orthorhombic W2MoSi6 (space group #21) was studied in MACE-MPA-0+D3(BJ) (machine-learned potential), where its heat of formation equals -0.49 eV/atom.